DFT results

rev-vdW-DF2 predicts that ordered Sn0.5Ge0.5O (P4/nmm) (+3% [110] uniaxial strain, lateral dimensions fixed) (remark: without LO-TO splitting) has an ω_max(Γ) of 508 cm^-1.